Relaxed structures from a DFT study of interstitial Pd in MgZn7Se8 (F-43m)

They can include metastable forms and reference structures, such as a clean host or a free molecule. Learned potentials proposed many of the starting structures, and made any amorphous part.

A periodic cell (Mg4PdSe32Zn28, charge +1, net moment 1 μB), relaxed in r2SCAN:
65
Lattice="0 11.4043 0 -11.4043 0 0 0 0 11.4043" pbc="T T T"
Zn -5.684 0.006 0.005
Mg 0.001 0.04 0.023
Zn -8.523 2.845 0.025
Zn -2.854 2.862 0.025
Mg -5.712 5.733 0.02
Zn -8.543 8.568 0.034
Zn -11.291 5.576 0.076
Zn -2.875 8.588 0.066
Se -4.272 1.434 1.426
Se -1.415 4.267 1.44
Se -9.974 7.141 1.433
Se -7.117 10.003 1.426
Se -9.931 1.484 1.477
Se -7.167 4.269 1.474
Se -4.259 7.182 1.486
Se -1.452 9.98 1.47
Zn -8.53 0.025 2.846
Zn -2.833 0.034 2.844
Zn -5.719 2.841 2.828
Zn -2.843 5.711 2.825
Zn -0.007 8.579 2.841
Zn -11.385 2.868 2.873
Zn -8.57 5.699 2.875
Zn -5.724 8.576 2.857
Se -7.168 1.488 4.246
Se -4.246 4.25 4.24
Se -1.458 7.17 4.212
Se -9.94 9.97 4.248
Se -4.267 10.005 4.219
Se -1.415 1.445 4.271
Se -9.967 4.28 4.268
Se -7.129 7.144 4.28
Zn -11.294 0.071 5.596
Zn -5.778 5.568 5.588
Zn -2.945 8.525 5.555
Mg -5.713 0.04 5.714
Zn -2.849 2.834 5.711
Zn -8.574 2.872 5.691
Mg -0.02 5.753 5.733
Zn -8.532 8.577 5.723
Se -9.964 1.44 7.127
Se -7.138 4.268 7.131
Se -4.44 7.109 7.078
Se -1.382 10.144 7.094
Se -4.257 1.491 7.177
Se -1.437 4.22 7.16
Se -9.908 7.174 7.17
Se -7.16 9.979 7.167
Pd -2.297 8.046 8.003
Zn -2.861 5.583 8.546
Zn -8.529 0.034 8.554
Zn -2.87 0.058 8.579
Zn -11.393 2.83 8.573
Zn -5.714 2.87 8.573
Zn -8.525 5.717 8.558
Zn -5.754 8.585 8.579
Zn -11.254 8.529 8.657
Se -7.111 1.434 9.992
Se -1.464 1.485 9.968
Se -9.933 4.256 9.962
Se -4.256 4.257 9.975
Se -7.175 7.182 9.967
Se -9.909 10.001 9.98
Se -4.272 9.986 9.979
Se -1.375 7.116 10.148

A periodic cell (Mg4PdSe32Zn28), relaxed in r2SCAN:
65
Lattice="0 11.4043 0 -11.4043 0 0 0 0 11.4043" pbc="T T T"
Zn -2.884 8.575 0.005
Pd -2.568 6.056 0.265
Se -4.307 1.413 1.403
Se -9.938 1.452 1.436
Se -7.173 4.245 1.427
Se -9.995 7.113 1.407
Se -7.164 9.991 1.409
Se -1.387 4.107 1.497
Se -1.474 9.954 1.45
Se -4.421 7.243 1.562
Zn -2.871 0.008 2.825
Zn -5.732 2.846 2.824
Zn -8.555 5.703 2.823
Zn -2.884 5.702 2.84
Zn -0.027 8.537 2.824
Zn -8.582 11.4 2.836
Zn -11.305 2.765 2.953
Zn -5.812 8.685 2.967
Se -7.175 1.45 4.221
Se -1.477 7.155 4.225
Se -9.999 9.97 4.248
Se -1.439 1.407 4.274
Se -9.914 4.255 4.259
Se -4.299 4.264 4.251
Se -7.158 7.13 4.278
Se -4.237 9.983 4.27
Mg -5.715 0.027 5.71
Zn -8.536 2.841 5.704
Zn -2.874 2.849 5.676
Zn -5.716 5.69 5.675
Mg -0.012 5.707 5.688
Zn -2.87 8.523 5.698
Zn -8.578 8.556 5.679
Zn -0.011 11.392 5.676
Se -9.983 1.419 7.098
Se -1.462 4.221 7.123
Se -7.133 4.281 7.12
Se -4.302 7.111 7.107
Se -9.932 7.157 7.135
Se -7.175 9.944 7.135
Se -1.437 9.986 7.089
Se -4.244 1.466 7.158
Zn -8.54 0.02 8.526
Zn -5.728 2.838 8.53
Zn -0.016 2.829 8.523
Zn -2.825 5.709 8.52
Zn -5.731 8.54 8.529
Zn -11.296 8.67 8.451
Zn -2.872 11.38 8.54
Zn -8.578 5.682 8.555
Se -1.344 7.212 9.784
Se -1.467 1.434 9.91
Se -4.243 4.226 9.911
Se -7.173 7.144 9.926
Se -9.909 9.977 9.941
Se -7.135 1.432 9.966
Se -10.011 4.261 9.96
Se -4.303 9.966 9.96
Zn -2.852 2.815 11.389
Zn -8.571 2.861 11.38
Mg -5.679 5.715 11.4
Zn -0.025 5.678 11.392
Zn -8.563 8.521 11.393
Zn -5.725 11.391 11.385
Mg -0.013 11.403 11.392

A periodic cell (Mg4PdSe32Zn28), relaxed in r2SCAN:
65
Lattice="0 11.4043 0 -11.4043 0 0 0 0 11.4043" pbc="T T T"
Zn -8.534 8.528 0.011
Zn -5.681 11.386 0
Se -9.912 1.435 1.433
Se -4.274 1.41 1.428
Se -7.16 4.234 1.433
Se -1.436 4.285 1.402
Se -9.976 7.113 1.417
Se -4.218 7.133 1.433
Se -7.132 9.976 1.412
Se -1.459 9.947 1.465
Zn -11.293 2.946 2.732
Zn -5.715 2.837 2.827
Zn -8.545 5.686 2.831
Zn -5.775 8.447 2.757
Zn -0.011 8.533 2.839
Zn -2.856 5.682 2.876
Zn -8.554 11.378 2.874
Zn -2.842 11.398 2.885
Se -7.164 1.454 4.234
Se -1.345 1.566 4.155
Se -9.925 4.259 4.243
Se -1.47 7.165 4.241
Se -4.353 9.872 4.168
Se -4.289 4.253 4.265
Se -7.133 7.096 4.27
Se -9.992 9.961 4.276
Pd -2.564 11.253 5.609
Zn -8.561 2.826 5.696
Zn -2.836 2.826 5.676
Zn -5.683 5.684 5.696
Mg -0.015 5.701 5.694
Zn -8.533 8.561 5.683
Zn -2.84 8.585 5.704
Mg -5.692 11.398 5.688
Zn -0.004 11.369 5.733
Se -9.976 1.411 7.126
Se -7.122 4.26 7.11
Se -9.893 7.119 7.135
Se -4.266 7.124 7.109
Se -4.279 1.487 7.184
Se -1.458 4.229 7.152
Se -7.147 9.934 7.153
Se -1.324 9.826 7.308
Zn -0.006 2.831 8.544
Zn -2.852 5.687 8.529
Zn -5.694 8.527 8.543
Zn -8.548 11.379 8.533
Zn -2.835 11.376 8.522
Zn -5.743 2.87 8.593
Zn -8.525 5.669 8.551
Zn -11.254 8.38 8.682
Se -1.467 1.451 9.933
Se -4.233 4.236 9.936
Se -7.154 7.148 9.939
Se -7.125 1.398 9.974
Se -9.97 4.257 9.962
Se -1.433 7.089 10.005
Se -9.913 9.935 9.969
Se -4.278 9.97 9.963
Zn -8.539 2.83 11.38
Zn -2.862 2.824 11.4
Zn -11.395 5.671 11.4
Mg -5.692 5.688 11.388
Zn -2.849 8.576 11.402
Mg -0.012 11.397 11.394

A periodic cell (Mg8PdSe64Zn56, charge +2, net moment 2 μB), relaxed in r2SCAN:
129
Lattice="-11.4043 0 11.4043 0 11.4043 11.4043 -11.4043 11.4043 0" pbc="T T T"
Mg -5.702 5.699 0.009
Zn -0.026 2.821 2.818
Zn -8.586 11.385 2.819
Zn -5.707 2.855 2.855
Zn -8.55 5.699 2.855
Zn -2.865 5.707 2.857
Zn -5.702 8.543 2.857
Se -4.278 4.275 4.276
Se -7.129 7.126 4.276
Se -9.972 9.979 4.28
Se -12.831 12.834 4.281
Mg -5.703 0.006 5.702
Zn -8.55 2.855 5.698
Zn -2.866 2.859 5.705
Mg -11.395 5.699 5.703
Zn -5.705 5.701 5.7
Mg -0.011 5.719 5.72
Zn -8.548 8.543 5.704
Zn -14.228 8.581 5.682
Zn -2.856 8.552 5.709
Zn -11.433 11.378 5.682
Mg -5.684 11.397 5.72
Zn -8.679 14.14 5.846
Se -7.129 4.275 7.127
Se -4.279 7.125 7.126
Se -12.832 9.977 7.134
Se -9.945 7.162 7.161
Se -7.161 9.945 7.158
Se -10.043 12.763 7.195
Se -15.648 12.863 7.162
Se -12.864 15.646 7.159
Zn -5.701 2.858 8.54
Zn -8.548 5.707 8.541
Zn -2.856 5.711 8.549
Zn -11.399 8.551 8.547
Zn -5.696 8.552 8.549
Zn -14.26 11.412 8.549
Zn -14.228 5.682 8.582
Zn -17.128 8.581 8.582
Zn -0.017 8.57 8.569
Zn -8.531 11.376 8.581
Zn -2.834 11.388 8.571
Zn -5.669 14.222 8.576
Zn -11.435 14.277 8.581
Zn -8.591 17.147 8.58
Se -7.16 7.157 9.946
Se -9.951 9.944 9.944
Se -12.863 12.855 9.947
Se -15.651 15.646 9.945
Se -9.973 4.278 9.977
Se -12.831 7.134 9.978
Se -15.675 9.977 9.977
Se -4.28 9.977 9.979
Se -18.529 12.834 9.978
Se -7.131 12.833 9.98
Se -9.976 15.678 9.979
Se -12.831 18.528 9.979
Zn -8.585 2.822 11.38
Zn -11.434 5.682 11.375
Mg -5.685 5.718 11.395
Zn -14.262 8.551 11.41
Zn -8.53 8.582 11.373
Zn -2.836 8.57 11.388
Zn -17.127 11.378 11.376
Mg -11.401 11.405 11.407
Zn -5.693 11.408 11.407
Mg -0.013 11.388 11.391
Zn -2.853 14.247 11.408
Zn -14.228 14.277 11.374
Zn -8.552 14.26 11.419
Zn -11.403 17.121 11.409
Zn -8.563 19.959 11.411
Se -12.832 4.279 12.836
Se -10.045 7.193 12.763
Se -18.53 9.979 12.837
Se -7.132 9.978 12.835
Se -15.614 12.763 12.766
Se -4.278 12.831 12.833
Se -12.832 15.677 12.835
Se -9.975 18.53 12.834
Se -15.649 7.162 12.864
Se -12.864 9.944 12.857
Se -21.36 12.855 12.853
Se -9.948 12.862 12.862
Se -18.57 15.64 12.898
Se -7.16 15.648 12.865
Se -15.641 18.573 12.851
Se -12.863 21.349 12.869
Zn -8.676 5.845 14.136
Zn -16.962 14.138 14.132
Zn -5.669 8.578 14.22
Zn -2.854 11.41 14.246
Zn -14.232 17.146 14.22
Zn -11.4 19.958 14.246
Zn -11.436 8.582 14.278
Zn -14.228 11.376 14.278
Zn -8.552 11.422 14.259
Zn -11.391 14.26 14.258
Se -12.864 7.157 15.649
Se -15.651 9.945 15.648
Se -18.57 12.9 15.644
Se -21.318 15.64 15.643
Se -9.944 15.647 15.649
Se -15.649 21.349 15.65
Se -9.975 9.978 15.678
Se -12.831 12.833 15.679
Se -7.159 12.863 15.65
Pd -18.53 15.681 15.683
Se -15.7 15.68 15.682
Se -18.531 18.508 15.683
Se -12.861 18.562 15.65
Zn -8.59 8.578 17.142
Zn -11.403 11.409 17.117
Zn -14.235 14.223 17.141
Zn -16.987 17.23 17.233
Se -12.83 9.977 18.529
Se -9.976 12.832 18.531
Se -18.534 15.679 18.515
Se -15.638 12.849 18.576
Se -12.863 15.647 18.564
Se -21.364 18.573 18.573
Se -15.617 18.592 18.597
Se -18.564 21.349 18.564
Zn -8.563 11.411 19.956
Zn -11.402 14.247 19.956
Se -21.344 21.348 21.35
Se -12.862 12.866 21.352
Se -15.65 15.647 21.351
Se -18.564 18.562 21.354

A periodic cell (Mg8PdSe64Zn56), relaxed in r2SCAN:
129
Lattice="-11.4043 0 11.4043 0 11.4043 11.4043 -11.4043 11.4043 0" pbc="T T T"
Zn -2.854 2.853 0.004
Zn -2.854 0.003 2.853
Zn -5.706 2.858 2.86
Zn -0.005 2.853 2.853
Zn -8.547 5.718 2.855
Zn -2.86 5.703 2.859
Zn -5.726 8.538 2.85
Zn -11.411 8.56 2.855
Zn -8.563 11.408 2.854
Se -4.288 4.284 4.288
Se -7.145 7.138 4.298
Se -9.987 9.983 4.279
Se -12.839 12.836 4.28
Zn -8.544 2.846 5.726
Zn -2.86 2.858 5.705
Mg -11.423 5.724 5.729
Zn -5.715 5.711 5.715
Zn -2.85 8.539 5.725
Zn -14.259 8.559 5.706
Zn -8.573 8.572 5.723
Zn -11.415 11.412 5.706
Mg -5.728 11.42 5.729
Zn -8.562 14.256 5.707
Mg -11.406 17.1 5.705
Se -7.144 4.291 7.145
Se -4.298 7.138 7.145
Se -12.835 9.977 7.128
Se -9.983 12.829 7.129
Se -9.961 7.181 7.184
Se -7.185 9.957 7.185
Se -15.662 12.868 7.158
Se -12.875 15.655 7.162
Zn -5.726 2.846 8.543
Zn -2.855 5.718 8.546
Zn -14.269 11.398 8.532
Zn -11.407 14.26 8.535
Zn -11.409 2.854 8.563
Zn -14.259 5.706 8.561
Zn -8.572 5.723 8.572
Zn -11.412 8.582 8.582
Zn -5.723 8.572 8.573
Zn -8.584 11.409 8.584
Zn -2.855 11.409 8.562
Zn -5.707 14.256 8.561
Zn -11.4 19.95 8.558
Se -12.879 12.869 9.903
Se -15.696 15.687 9.919
Se -9.986 4.277 9.987
Se -12.833 7.123 9.981
Se -7.183 7.181 9.962
Se -15.677 9.945 9.952
Se -9.999 9.995 9.999
Se -4.279 9.983 9.988
Se -18.553 12.824 9.97
Se -7.129 12.83 9.983
Se -9.955 15.664 9.954
Se -12.834 18.541 9.972
Zn -17.166 11.319 11.329
Zn -14.304 14.298 11.288
Zn -11.334 17.148 11.333
Zn -8.563 2.854 11.409
Zn -11.414 5.705 11.414
Mg -5.728 5.723 11.423
Zn -14.268 8.528 11.399
Zn -8.582 8.582 11.411
Zn -2.856 8.56 11.41
Zn -5.707 11.413 11.414
Zn -8.537 14.26 11.407
Mg -5.705 17.1 11.407
Zn -8.559 19.949 11.399
Mg -11.404 22.804 11.404
Mg -11.484 11.474 11.484
Se -12.839 4.276 12.84
Se -9.981 7.124 12.834
Se -18.556 9.958 12.833
Se -7.128 9.977 12.835
Se -15.853 12.791 12.776
Se -4.28 12.836 12.839
Se -12.793 15.83 12.794
Se -9.972 18.541 12.835
Se -15.662 7.154 12.872
Se -12.878 9.888 12.877
Se -21.357 12.862 12.864
Se -9.903 12.869 12.88
Se -18.587 15.657 12.866
Se -7.162 15.655 12.875
Se -15.66 18.58 12.865
Se -12.865 21.353 12.865
Pd -13.537 13.505 13.534
Zn -8.562 5.706 14.258
Zn -11.401 8.529 14.267
Zn -5.707 8.559 14.258
Zn -14.311 11.274 14.297
Zn -8.533 11.399 14.267
Zn -17.142 14.254 14.255
Zn -11.289 14.291 14.312
Zn -14.256 17.136 14.256
Se -15.649 21.352 15.649
Se -12.872 7.153 15.662
Se -15.695 9.912 15.695
Se -9.952 9.946 15.677
Se -18.584 12.86 15.661
Se -7.159 12.868 15.662
Se -21.355 15.647 15.65
Se -15.664 15.656 15.664
Se -9.919 15.687 15.696
Se -18.523 18.518 15.68
Se -12.865 18.58 15.661
Se -12.778 12.79 15.851
Zn -14.253 14.254 17.142
Zn -17.088 17.082 17.087
Zn -19.939 19.935 17.113
Mg -17.107 22.804 17.107
Zn -11.33 11.322 17.164
Se -18.524 15.673 18.524
Se -15.68 18.518 18.523
Se -12.833 9.959 18.556
Se -9.969 12.825 18.554
Se -15.66 12.861 18.584
Se -12.865 15.657 18.588
Se -21.35 18.557 18.564
Se -18.565 21.344 18.565
Zn -19.942 17.105 19.941
Zn -17.115 19.934 19.938
Zn -19.959 22.799 19.959
Se -12.863 12.861 21.358
Se -15.65 15.647 21.356
Se -18.565 18.556 21.35
Se -21.351 21.343 21.35

A periodic cell (Mg8PdSe64Zn56, charge +1, net moment 1 μB), relaxed in r2SCAN:
129
Lattice="-11.4043 0 11.4043 0 11.4043 11.4043 -11.4043 11.4043 0" pbc="T T T"
Zn -0.046 2.825 2.816
Zn -8.583 11.346 2.816
Zn -5.707 2.855 2.851
Zn -2.864 5.702 2.852
Zn -5.705 8.54 2.851
Se -4.281 4.274 4.277
Se -7.129 7.122 4.277
Se -9.984 9.954 4.277
Se -12.845 12.831 4.278
Mg -5.704 0.009 5.703
Zn -8.551 2.855 5.704
Zn -2.867 2.855 5.707
Mg -11.394 5.696 5.704
Zn -5.706 5.699 5.705
Mg -0.034 5.714 5.731
Zn -8.552 8.538 5.707
Zn -2.852 8.546 5.713
Zn -14.228 8.581 5.676
Mg -5.681 11.35 5.738
Zn -11.433 11.375 5.675
Zn -8.68 14.104 5.721
Se -7.13 4.274 7.136
Se -4.28 7.121 7.134
Se -12.832 9.976 7.138
Se -9.942 7.15 7.17
Se -7.162 9.917 7.181
Se -10.033 12.771 7.171
Se -15.657 12.868 7.17
Se -12.884 15.646 7.175
Zn -8.564 0.021 8.575
Zn -11.389 2.845 8.573
Zn -5.708 2.857 8.56
Zn -14.234 5.683 8.572
Zn -8.549 5.698 8.562
Zn -2.868 5.707 8.57
Zn -11.399 8.548 8.55
Zn -5.696 8.534 8.573
Zn -17.129 8.576 8.574
Zn -0.01 8.564 8.561
Zn -14.262 11.412 8.551
Zn -8.532 11.381 8.575
Zn -2.841 11.398 8.562
Zn -11.428 14.275 8.573
Se -9.951 9.944 9.948
Se -12.863 12.857 9.95
Se -9.957 4.267 10.008
Se -12.831 7.131 9.98
Se -7.152 7.136 9.974
Se -15.677 9.977 9.98
Se -4.275 9.977 9.976
Se -18.541 12.853 10.01
Se -7.12 12.85 9.953
Se -15.668 15.652 9.97
Se -9.959 15.686 9.954
Se -12.83 18.531 9.977
Zn -11.427 5.683 11.389
Zn -14.262 8.549 11.411
Zn -8.533 8.575 11.386
Zn -2.842 8.564 11.395
Zn -17.129 11.381 11.388
Mg -11.399 11.407 11.409
Zn -5.693 11.423 11.387
Mg -0.01 11.391 11.393
Zn -2.87 14.249 11.386
Zn -14.237 14.273 11.389
Zn -8.547 14.263 11.399
Zn -11.391 17.114 11.389
Mg -5.707 17.098 11.4
Zn -8.564 19.935 11.383
Zn -19.978 14.239 11.455
Mg -17.099 17.109 11.453
Se -12.853 4.271 12.818
Se -10.03 7.179 12.794
Se -18.538 9.947 12.813
Se -7.128 10.002 12.815
Se -15.631 12.774 12.796
Se -4.281 12.835 12.826
Se -12.814 15.681 12.82
Se -9.975 18.523 12.825
Se -15.655 7.152 12.857
Se -12.863 9.945 12.857
Se -21.367 12.841 12.874
Se -9.938 12.872 12.854
Se -7.162 15.646 12.86
Se -15.637 18.579 12.867
Se -12.864 21.348 12.863
Se -18.566 15.64 12.974
Zn -5.674 8.607 14.218
Zn -2.853 11.411 14.241
Zn -14.218 17.134 14.223
Zn -11.407 19.949 14.241
Zn -8.674 5.851 14.25
Zn -11.432 8.582 14.284
Zn -14.228 11.377 14.283
Zn -8.551 11.423 14.254
Zn -16.978 14.112 14.252
Zn -11.39 14.26 14.254
Zn -8.551 17.102 14.255
Se -15.646 9.927 15.648
Se -18.568 12.766 15.647
Se -21.407 15.639 15.643
Se -9.941 15.646 15.648
Se -12.852 18.561 15.649
Se -15.642 21.366 15.647
Se -12.87 7.154 15.65
Se -9.982 9.999 15.681
Se -12.818 12.833 15.682
Se -7.161 12.867 15.65
Pd -18.531 15.681 15.697
Se -15.621 15.681 15.685
Se -18.533 18.627 15.683
Zn -8.58 8.614 17.143
Zn -11.405 11.413 17.122
Zn -14.214 14.236 17.14
Zn -16.99 17.254 17.124
Se -18.539 15.675 18.441
Se -12.832 9.976 18.534
Se -9.974 12.836 18.541
Se -15.633 12.847 18.554
Se -12.842 15.644 18.582
Se -21.364 18.583 18.552
Se -15.629 18.584 18.573
Se -18.567 21.377 18.587
Zn -17.088 14.238 19.914
Zn -19.981 17.129 19.916
Se -15.669 15.64 21.324
Se -18.571 18.539 21.325
Se -21.349 21.346 21.349
Se -12.863 12.863 21.352

A periodic cell (Mg8PdSe64Zn56, charge +2, net moment 2 μB), relaxed in r2SCAN:
129
Lattice="-11.4043 0 11.4043 0 11.4043 11.4043 -11.4043 11.4043 0" pbc="T T T"
Zn -8.588 8.589 0.018
Mg -11.378 11.375 0.029
Pd -4.27 4.266 1.436
Zn -8.554 5.735 2.876
Zn -11.4 8.544 2.869
Zn -5.732 8.551 2.876
Zn -14.21 11.376 2.896
Zn -8.541 11.398 2.869
Zn -11.369 14.211 2.896
Se -4.266 4.26 4.271
Se -7.133 7.13 4.29
Se -9.973 9.971 4.278
Se -12.812 12.812 4.294
Zn -8.58 2.879 5.733
Mg -11.402 5.701 5.703
Zn -5.732 5.735 5.728
Zn -14.235 8.543 5.706
Zn -8.567 8.566 5.72
Zn -2.879 8.581 5.732
Mg -17.076 11.373 5.729
Zn -11.383 11.383 5.723
Mg -5.703 11.399 5.703
Zn -14.21 14.211 5.735
Zn -8.541 14.236 5.709
Mg -11.376 17.073 5.73
Se -7.116 4.27 7.134
Se -4.272 7.115 7.135
Se -12.827 9.971 7.132
Se -9.974 12.825 7.132
Se -9.944 7.154 7.162
Se -7.157 9.94 7.163
Se -15.64 12.859 7.17
Se -12.861 15.637 7.171
Zn -11.373 2.879 8.525
Zn -17.087 8.589 8.518
Zn -11.386 8.566 8.539
Zn -8.568 11.385 8.539
Zn -2.881 11.374 8.525
Zn -8.588 17.088 8.517
Zn -14.23 5.734 8.551
Zn -8.549 5.714 8.557
Zn -5.714 8.55 8.558
Zn -19.95 11.41 8.56
Zn -14.236 11.399 8.564
Zn -11.398 14.237 8.564
Zn -5.732 14.231 8.552
Zn -17.095 14.252 8.57
Zn -14.251 17.096 8.571
Zn -11.41 19.95 8.56
Se -9.942 9.94 9.949
Se -9.972 4.27 9.99
Se -12.816 7.129 9.973
Se -7.155 7.153 9.951
Se -15.678 9.965 9.988
Se -4.273 9.97 9.99
Se -18.524 12.826 9.985
Se -7.134 12.814 9.97
Se -12.86 12.858 9.954
Se -15.643 15.642 9.95
Se -9.968 15.675 9.986
Se -12.828 18.523 9.986
Zn -11.379 5.734 11.375
Zn -8.548 8.55 11.392
Zn -14.228 8.551 11.373
Zn -17.099 11.409 11.411
Mg -11.403 11.4 11.401
Zn -5.733 11.383 11.373
Zn -8.553 14.229 11.372
Zn -19.939 14.252 11.415
Zn -14.253 14.254 11.407
Mg -17.1 17.097 11.41
Zn -11.409 17.099 11.41
Zn -14.253 19.94 11.415
Se -12.834 4.259 12.842
Se -9.971 7.115 12.834
Se -18.521 9.964 12.832
Se -7.116 9.97 12.833
Se -15.678 12.828 12.831
Se -4.265 12.84 12.841
Se -12.829 15.676 12.831
Se -9.969 18.521 12.832
Se -15.653 7.083 12.857
Se -12.878 9.931 12.861
Se -21.34 12.858 12.87
Se -9.935 12.875 12.859
Se -18.56 15.642 12.867
Se -7.094 15.649 12.858
Se -15.644 18.557 12.865
Se -12.864 21.34 12.872
Zn -11.374 8.581 14.227
Zn -8.581 11.374 14.225
Zn -11.413 14.259 14.25
Zn -14.258 11.414 14.25
Zn -17.102 14.254 14.256
Zn -19.939 17.096 14.259
Zn -14.255 17.102 14.255
Zn -17.096 19.94 14.256
Zn -14.124 5.801 14.386
Zn -5.811 14.129 14.388
Se -15.648 9.932 15.631
Se -21.338 15.637 15.649
Se -9.933 15.647 15.632
Se -12.86 18.554 15.65
Se -15.638 21.339 15.646
Se -12.796 7.219 15.714
Se -9.978 9.976 15.684
Se -12.832 12.831 15.677
Se -7.224 12.792 15.715
Se -18.556 12.858 15.65
Se -15.678 15.677 15.68
Se -18.524 18.524 15.682
Zn -11.41 11.409 17.101
Zn -14.259 14.26 17.097
Zn -17.1 17.1 17.101
Zn -19.951 19.95 17.1
Se -12.827 9.976 18.533
Se -9.978 12.824 18.532
Se -18.523 15.676 18.542
Se -15.677 18.521 18.541
Se -15.65 12.875 18.574
Se -12.878 15.648 18.577
Se -21.357 18.575 18.557
Se -18.577 21.355 18.558
Se -12.797 12.794 21.287
Se -18.658 18.657 21.255
Se -21.357 21.355 21.338
Se -15.651 15.648 21.417
Zn -14.123 14.129 22.704
Mg -17.25 17.247 22.661

A periodic cell (Mg4PdSe32Zn28, charge +2, net moment 2 μB), relaxed in r2SCAN with forces of up to 0.12 eV/Å left:
65
Lattice="0 11.4043 0 -11.4043 0 0 0 0 11.4043" pbc="T T T"
Zn -5.747 0.02 0.04
Mg -0.004 0.006 0
Zn -8.533 2.848 0.036
Zn -2.917 2.895 0.035
Mg -5.742 5.741 0.034
Zn -0.029 5.749 0.043
Zn -8.568 8.558 0.023
Zn -2.879 8.551 0.04
Se -4.28 1.43 1.439
Se -1.44 4.284 1.424
Se -9.993 7.15 1.441
Se -7.149 9.991 1.437
Se -9.97 1.479 1.462
Se -7.186 4.267 1.47
Se -4.271 7.183 1.476
Se -1.474 9.978 1.457
Zn -8.555 0.032 2.837
Zn -11.389 2.9 2.843
Zn -5.752 2.85 2.819
Zn -2.859 5.734 2.823
Zn -0.037 8.547 2.838
Zn -8.571 5.733 2.862
Zn -5.747 8.565 2.866
Zn -2.891 11.375 2.854
Se -9.951 4.262 4.24
Se -4.36 4.352 4.201
Se -9.926 9.927 4.218
Se -4.273 9.957 4.248
Se -1.425 1.434 4.316
Se -7.172 1.474 4.256
Se -7.15 7.147 4.288
Se -1.481 7.175 4.252
Zn -2.998 2.962 5.545
Zn -11.291 11.257 5.613
Zn -8.559 2.888 5.674
Zn -5.749 5.733 5.717
Mg -0.004 5.716 5.684
Zn -8.555 8.54 5.736
Zn -2.914 8.543 5.674
Mg -5.718 11.4 5.699
Se -10.011 1.443 7.134
Pd -1.415 1.466 7.135
Se -7.132 4.274 7.13
Se -4.289 7.137 7.133
Se -1.45 10.011 7.149
Se -4.221 1.504 7.171
Se -1.489 4.238 7.172
Se -9.97 7.165 7.174
Se -7.176 9.97 7.169
Zn -8.525 5.735 8.546
Zn -5.742 8.542 8.548
Zn -5.719 2.897 8.6
Zn -2.906 5.742 8.618
Zn -11.388 8.551 8.593
Zn -8.554 11.375 8.605
Zn -11.267 3.014 8.669
Zn -2.967 11.316 8.706
Se -1.476 1.522 9.919
Se -7.139 1.437 9.974
Se -4.274 4.277 9.979
Se -1.446 7.147 9.987
Se -7.177 7.183 9.954
Se -4.354 9.943 10.045
Se -9.96 9.95 9.967
Se -9.919 4.363 10.055
